{"formula": "Au5SbS4", "sg": "P-1", "xc": "r2SCAN", "formation energy [eV/atom]": -0.05}
{"formula": "Ba2UMnS6", "sg": "Fm-3m", "xc": "PBEsol", "largest spin moment on one atom [μB]": 3.604}
{"formula": "Sr3Sc4O9", "sg": "R3", "xc": "MACE-MPA-0 (machine-learned potential)", "bulk modulus [GPa]": 124}
{"formula": "LaPtSnSi", "sg": "Cmcm", "xc": "optB86b-vdW", "volume [Å³/atom]": 22.5}